Formula  Symmetry  Functional  r²SCAN adsorption energy E_ads of molecularly adsorbed H2O [eV]
(001) Zn3Ta8 surface  C2/m  DFT-r2SCAN  -0.41
(001) Ni2Ca3Ge2Se3 surface  I4/mmm  DFT-r2SCAN  -0.16